Calculated properties

DFT-PBEsol run on BeNi (space group Pm-3m), (110) surface, 7.3 Å film finished: density of electronic states g(E) within roughly 0.2 eV on either side of the Fermi level = 0.481 states/eV per atom